DFT results

formula	system	theory	remark	segregation energy from a substitutional site in bulk Cu (negative if bound) (most stable site) [eV]
Ru at the Σ5 (001) twist grain boundary in fcc Cu	one solute atom per 0.64 nm²	PBEsol	the same calculation in r2SCAN missed its lab check	-0.05